We ran transition-state theory with Eckart tunneling on ωB97M-V//ωB97X-D3(BJ) on the gas-phase insertion VOCl3 + SiF2 → VO(SiClF2)Cl2 (remark: this method missed its lab check on rates; may be far slower at low pressure) and found that its log10 of the fraction of collisions leading to reaction at 100 °C (high-pressure limit) is -6.5, its log10 of the fraction of collisions leading to reaction at 200 °C (high-pressure limit) is -6.1, its log10 of the fraction of collisions leading to reaction at 300 °C (high-pressure limit) is -5.9 and its log10 of the fraction of collisions leading to reaction at 400 °C (high-pressure limit) is -5.7.
We ran transition-state theory with Eckart tunneling on ωB97M-V//ωB97X-D3(BJ) on the bimolecular gas-phase abstraction step SiCl<sub>3</sub> + HfF<sub>4</sub> → SiCl<sub>3</sub>F + HfF<sub>3</sub> (remark: not checked against measurements; part of the path wasn't followed, so the barrier may be higher; strong spin-orbit coupling is left out) and found that its log10 of the fraction of collisions leading to reaction at 100 °C (high-pressure limit) is -6.9, its log10 of the fraction of collisions leading to reaction at 200 °C (high-pressure limit) is -6.6, its log10 of the fraction of collisions leading to reaction at 300 °C (high-pressure limit) is -6.3 and its log10 of the fraction of collisions leading to reaction at 400 °C (high-pressure limit) is -6.1.
When the gas-phase reaction Mo(MeCp)(CO)(NO) + Si(CH3)(OSiH3)3 → Mo(Si(OSiH3)3)(MeCp)(CH3)(CO)(NO) (second reactant: a molecular model of a methyl; surface modeled: a low-k organosilicate) is calculated with transition-state theory with Eckart tunneling on ωB97M-V//ωB97X-D3(BJ) (remark: not checked against measurements; part of the path wasn't followed, so the barrier may be higher; overstated, as the saddle lies below the reactants; the pair may be trapped as a complex), the log10 of the fraction of collisions leading to reaction at 100 °C (high-pressure limit) is -6.5, the log10 of the fraction of collisions leading to reaction at 200 °C (high-pressure limit) is -6.8, the log10 of the fraction of collisions leading to reaction at 300 °C (high-pressure limit) is -6.9 and the log10 of the fraction of collisions leading to reaction at 400 °C (high-pressure limit) is -7.0.
When the oxidative-addition channel of the gas-phase Rh(acac)(CO) + H<sub>2</sub>S reaction leading to RhH(acac)(SH)(CO) (acac: acetylacetonate) is calculated with transition-state theory with Eckart tunneling on ωB97M-V//ωB97X-D3(BJ) (remark: this method missed its lab check on rates; in ωB97M-V at 300 °C it's limited by collisions, so only an upper bound; overstated, as the saddle lies below the reactants; may be far slower at low pressure), the log10 of the fraction of collisions leading to reaction at 100 °C (high-pressure limit) is 0.0, the log10 of the fraction of collisions leading to reaction at 200 °C (high-pressure limit) is 0.0, the log10 of the fraction of collisions leading to reaction at 300 °C (high-pressure limit) is 0.0 and the log10 of the fraction of collisions leading to reaction at 400 °C (high-pressure limit) is 0.0.
When the insertion reaction BBr<sub>3</sub> + SiF<sub>2</sub> → BBr<sub>2</sub>SiBrF<sub>2</sub> in the gas phase is calculated with transition-state theory with Eckart tunneling on ωB97M-V//ωB97X-D3(BJ) (remark: this method missed its lab check on rates; may be far slower at low pressure), the log10 of the fraction of collisions leading to reaction at 100 °C (high-pressure limit) is -6.3, the log10 of the fraction of collisions leading to reaction at 200 °C (high-pressure limit) is -6.0, the log10 of the fraction of collisions leading to reaction at 300 °C (high-pressure limit) is -5.8 and the log10 of the fraction of collisions leading to reaction at 400 °C (high-pressure limit) is -5.6.
We ran transition-state theory with Eckart tunneling on ωB97M-V//ωB97X-D3(BJ) on the gas-phase protolysis Si(CH3)2(OCH3)2 + CH3OH → Si(CH3)(OCH3)3 + CH4 (remark: this method missed its lab check on rates) and found that its log10 of the fraction of collisions leading to reaction at 100 °C (high-pressure limit) is -28.7, its log10 of the fraction of collisions leading to reaction at 200 °C (high-pressure limit) is -24.0, its log10 of the fraction of collisions leading to reaction at 300 °C (high-pressure limit) is -20.8 and its log10 of the fraction of collisions leading to reaction at 400 °C (high-pressure limit) is -18.6.
When the gas-phase oxidative addition Cu(acac) + N2H4 → Cu(acac)(NH2)2 (acac: acetylacetonate) is calculated with transition-state theory with Eckart tunneling on ωB97M-V//ωB97X-D3(BJ) (remark: this method missed its lab check on rates; spin-contaminated; may be far slower at low pressure; the pair may be trapped as a complex), the log10 of the fraction of collisions leading to reaction at 100 °C (high-pressure limit) is -12.0, the log10 of the fraction of collisions leading to reaction at 200 °C (high-pressure limit) is -10.6, the log10 of the fraction of collisions leading to reaction at 300 °C (high-pressure limit) is -9.5 and the log10 of the fraction of collisions leading to reaction at 400 °C (high-pressure limit) is -8.8.
We ran transition-state theory with Eckart tunneling on ωB97M-V//ωB97X-D3(BJ) on gas-phase ligand exchange between SiHCl(CH<sub>3</sub>)<sub>2</sub> and AlH<sub>3</sub> to form SiH<sub>2</sub>ClCH<sub>3</sub> and AlH<sub>2</sub>(CH<sub>3</sub>) (remark: not checked against measurements) and found that its log10 of the fraction of collisions leading to reaction at 100 °C (high-pressure limit) is -16.8, its log10 of the fraction of collisions leading to reaction at 200 °C (high-pressure limit) is -14.4, its log10 of the fraction of collisions leading to reaction at 300 °C (high-pressure limit) is -12.7 and its log10 of the fraction of collisions leading to reaction at 400 °C (high-pressure limit) is -11.6.
We ran transition-state theory with Eckart tunneling on ωB97M-V//ωB97X-D3(BJ) on the gas-phase protolysis Ni(CH2CHCH2)2 + CH3C(O)OH → Ni(CH2CHCH2)(CH3C(O)O) + CH3CHCH2 (remark: this method missed its lab check on rates) and found that its log10 of the fraction of collisions leading to reaction at 100 °C (high-pressure limit) is -11.0, its log10 of the fraction of collisions leading to reaction at 200 °C (high-pressure limit) is -10.0, its log10 of the fraction of collisions leading to reaction at 300 °C (high-pressure limit) is -9.2 and its log10 of the fraction of collisions leading to reaction at 400 °C (high-pressure limit) is -8.7.
When the gas-phase protolysis Ti(CH3)(NH2)Cp2 + NH3 → Ti(NH2)2Cp2 + CH4 is calculated with transition-state theory with Eckart tunneling on ωB97M-V//ωB97X-D3(BJ) (remark: this method missed its lab check on rates), the log10 of the fraction of collisions leading to reaction at 100 °C (high-pressure limit) is -26.6, the log10 of the fraction of collisions leading to reaction at 200 °C (high-pressure limit) is -21.8, the log10 of the fraction of collisions leading to reaction at 300 °C (high-pressure limit) is -18.7 and the log10 of the fraction of collisions leading to reaction at 400 °C (high-pressure limit) is -16.4.
When the gas-phase reaction Mo(MeCp)(CO)(NO) + SiH3NHSiH3 → MoH(N(SiH3)2)(MeCp)(CO)(NO) (second reactant: a molecular model of an imide bridge; surface modeled: silicon nitride) is calculated with transition-state theory with Eckart tunneling on ωB97M-V//ωB97X-D3(BJ) (remark: not checked against measurements; overstated, as the saddle lies below the reactants; the pair may be trapped as a complex), the log10 of the fraction of collisions leading to reaction at 100 °C (high-pressure limit) is -4.5, the log10 of the fraction of collisions leading to reaction at 200 °C (high-pressure limit) is -5.0, the log10 of the fraction of collisions leading to reaction at 300 °C (high-pressure limit) is -5.3 and the log10 of the fraction of collisions leading to reaction at 400 °C (high-pressure limit) is -5.4.
When the gas-phase silylation MoH2Cp2 + SiHCl3 → MoH(SiCl3)Cp2 + H2 is calculated with transition-state theory with Eckart tunneling on ωB97M-V//ωB97X-D3(BJ) (remark: not checked against measurements; part of the path wasn't followed, so the barrier may be higher), the log10 of the fraction of collisions leading to reaction at 100 °C (high-pressure limit) is -25.9, the log10 of the fraction of collisions leading to reaction at 200 °C (high-pressure limit) is -21.4, the log10 of the fraction of collisions leading to reaction at 300 °C (high-pressure limit) is -18.4 and the log10 of the fraction of collisions leading to reaction at 400 °C (high-pressure limit) is -16.2.
When the gas-phase protolysis Nb((CH3)3CN)(N(CH3)2)3 + CH3OH → Nb((CH3)3CN)(N(CH3)2)2(CH3O) + HN(CH3)2 is calculated with transition-state theory with Eckart tunneling on ωB97M-V//ωB97X-D3(BJ) (remark: this method missed its lab check on rates; overstated, as the saddle lies below the reactants), the log10 of the fraction of collisions leading to reaction at 100 °C (high-pressure limit) is -2.7, the log10 of the fraction of collisions leading to reaction at 200 °C (high-pressure limit) is -3.3, the log10 of the fraction of collisions leading to reaction at 300 °C (high-pressure limit) is -3.7 and the log10 of the fraction of collisions leading to reaction at 400 °C (high-pressure limit) is -4.0.
We ran transition-state theory with Eckart tunneling on ωB97M-V//ωB97X-D3(BJ) on the gas-phase oxidative addition W(CO)5 + HBr → WHBr(CO)5 (remark: this method missed its lab check on rates; in ωB97M-V at 300 °C it's limited by collisions, so only an upper bound; part of the path wasn't followed, so the barrier may be higher; overstated, as the saddle lies below the reactants; may be far slower at low pressure) and found that its log10 of the fraction of collisions leading to reaction at 100 °C (high-pressure limit) is 0.0, its log10 of the fraction of collisions leading to reaction at 200 °C (high-pressure limit) is 0.0, its log10 of the fraction of collisions leading to reaction at 300 °C (high-pressure limit) is 0.0 and its log10 of the fraction of collisions leading to reaction at 400 °C (high-pressure limit) is -0.1.
We ran transition-state theory with Eckart tunneling on ωB97M-V//ωB97X-D3(BJ) (ωB97X-V for some structures) on the gas-phase protolysis WH(O)Cl3 + H2 → WH2(O)Cl2 + HCl (remark: this method missed its lab check on rates) and found that its log10 of the fraction of collisions leading to reaction at 100 °C (high-pressure limit) is -19.6, its log10 of the fraction of collisions leading to reaction at 200 °C (high-pressure limit) is -16.2, its log10 of the fraction of collisions leading to reaction at 300 °C (high-pressure limit) is -14.0 and its log10 of the fraction of collisions leading to reaction at 400 °C (high-pressure limit) is -12.4.
When the gas-phase ligand exchange Rh(CH2CHCH2)3 + Al(N(CH3)2)3 → Rh(CH2CHCH2)2(N(CH3)2) + Al(CH2CHCH2)(N(CH3)2)2 is calculated with transition-state theory with Eckart tunneling on ωB97M-V//ωB97X-D3(BJ) (remark: not checked against measurements; in ωB97M-V at 300 °C it's limited by the products' separation, so only an upper bound), the log10 of the fraction of collisions leading to reaction at 100 °C (high-pressure limit) is -20.4, the log10 of the fraction of collisions leading to reaction at 200 °C (high-pressure limit) is -15.8, the log10 of the fraction of collisions leading to reaction at 300 °C (high-pressure limit) is -12.8 and the log10 of the fraction of collisions leading to reaction at 400 °C (high-pressure limit) is -11.0.
We ran transition-state theory with Eckart tunneling on ωB97M-V//ωB97X-D3(BJ) on the gas-phase protolysis Mo(CH2CHCH2)Cp(CO)2 + HBr → MoCpBr(CO)2 + CH3CHCH2 (remark: this method missed its lab check on rates) and found that its log10 of the fraction of collisions leading to reaction at 100 °C (high-pressure limit) is -12.4, its log10 of the fraction of collisions leading to reaction at 200 °C (high-pressure limit) is -10.7, its log10 of the fraction of collisions leading to reaction at 300 °C (high-pressure limit) is -9.5 and its log10 of the fraction of collisions leading to reaction at 400 °C (high-pressure limit) is -8.7.
When the gas-phase protolysis Ni(EtCp)2 + N2H4 → Ni(NH2NH)(EtCp) + EtCpH (EtCpH: 1-ethylcyclopentadiene) is calculated with transition-state theory with Eckart tunneling on ωB97M-V//ωB97X-D3(BJ) (remark: this method missed its lab check on rates; needs a change of spin, so may be far slower), the base-10 logarithm of the probability of reaction per collision on the triplet surface at 100 °C in the high-pressure limit is -23.1, the base-10 logarithm of the probability of reaction per collision on the triplet surface at 200 °C in the high-pressure limit is -19.4, the base-10 logarithm of the probability of reaction per collision on the triplet surface at 300 °C in the high-pressure limit is -17.0 and the base-10 logarithm of the probability of reaction per collision on the triplet surface at 400 °C in the high-pressure limit is -15.2.
When the gas-phase ligand exchange between Cu(acac)2 and SiH<sub>2</sub>I<sub>2</sub> yielding Cu(acac)I and SiH<sub>2</sub>IOC(CH<sub>3</sub>)(CHC(CH<sub>3</sub>)(O)) (acac: acetylacetonate) is calculated with transition-state theory with Eckart tunneling on ωB97M-V//ωB97X-D3(BJ) (remark: not checked against measurements; part of the path wasn't followed, so the barrier may be higher), the log10 of the fraction of collisions leading to reaction at 100 °C (high-pressure limit) is -10.5, the log10 of the fraction of collisions leading to reaction at 200 °C (high-pressure limit) is -9.7, the log10 of the fraction of collisions leading to reaction at 300 °C (high-pressure limit) is -9.1 and the log10 of the fraction of collisions leading to reaction at 400 °C (high-pressure limit) is -8.7.
When the gas-phase ligand exchange WOF4 + SiH2I2 → WOF3I + SiH2FI is calculated with transition-state theory with Eckart tunneling on ωB97M-V//ωB97X-D3(BJ) (remark: not checked against measurements), the log10 of the fraction of collisions leading to reaction at 100 °C (high-pressure limit) is -12.7, the log10 of the fraction of collisions leading to reaction at 200 °C (high-pressure limit) is -11.2, the log10 of the fraction of collisions leading to reaction at 300 °C (high-pressure limit) is -10.1 and the log10 of the fraction of collisions leading to reaction at 400 °C (high-pressure limit) is -9.4.
We ran transition-state theory with Eckart tunneling on ωB97M-V//ωB97X-D3(BJ) on the gas-phase protolysis Rh(acac)(cod) + (CH3)2NNH2 → Rh(CH3N(CH3)NH)(cod) + Hacac (Hacac: acetylacetone (enol), acac: acetylacetonate, cod: 1,5-cyclooctadiene) (remark: this method missed its lab check on rates) and found that its log10 of the fraction of collisions leading to reaction at 100 °C (high-pressure limit) is -17.6, its log10 of the fraction of collisions leading to reaction at 200 °C (high-pressure limit) is -15.3, its log10 of the fraction of collisions leading to reaction at 300 °C (high-pressure limit) is -13.8 and its log10 of the fraction of collisions leading to reaction at 400 °C (high-pressure limit) is -12.7.
We ran transition-state theory with Eckart tunneling on ωB97M-V//ωB97X-D3(BJ) on gas-phase ligand exchange between AlH(CH<sub>3</sub>)<sub>2</sub> and SiH<sub>4</sub> to form AlH<sub>2</sub>(CH<sub>3</sub>) and SiH<sub>3</sub>CH<sub>3</sub> (remark: not checked against measurements) and found that its log10 of the fraction of collisions leading to reaction at 100 °C (high-pressure limit) is -18.2, its log10 of the fraction of collisions leading to reaction at 200 °C (high-pressure limit) is -15.3, its log10 of the fraction of collisions leading to reaction at 300 °C (high-pressure limit) is -13.4 and its log10 of the fraction of collisions leading to reaction at 400 °C (high-pressure limit) is -12.1.
When the gas-phase proton-transfer reaction ZrF<sub>3</sub>I + HI → ZrF<sub>2</sub>I<sub>2</sub> + HF is calculated with transition-state theory with Eckart tunneling on ωB97M-V//ωB97X-D3(BJ) (remark: this method missed its lab check on rates), the log10 of the fraction of collisions leading to reaction at 100 °C (high-pressure limit) is -9.2, the log10 of the fraction of collisions leading to reaction at 200 °C (high-pressure limit) is -8.1, the log10 of the fraction of collisions leading to reaction at 300 °C (high-pressure limit) is -7.3 and the log10 of the fraction of collisions leading to reaction at 400 °C (high-pressure limit) is -6.8.
When the gas-phase proton-transfer reaction Sn(CH<sub>3</sub>)<sub>3</sub>F + HF → Sn(CH<sub>3</sub>)<sub>2</sub>F<sub>2</sub> + CH<sub>4</sub> is calculated with transition-state theory with Eckart tunneling on ωB97M-V//ωB97X-D3(BJ) (remark: this method missed its lab check on rates), the log10 of the fraction of collisions leading to reaction at 100 °C (high-pressure limit) is -13.8, the log10 of the fraction of collisions leading to reaction at 200 °C (high-pressure limit) is -11.8, the log10 of the fraction of collisions leading to reaction at 300 °C (high-pressure limit) is -10.4 and the log10 of the fraction of collisions leading to reaction at 400 °C (high-pressure limit) is -9.4.